DFT results

ZrTiCr4 in P-3m1 was studied in r2SCAN, where its crystallographic density D_x equals 6.65 g/cm3, its signed distance to the hull of all other phases (positive above) equals 153 meV per atom, its E_coh per atom equals 3.90 eV/atom and its DOS at the Fermi level equals 0.63 per eV per atom.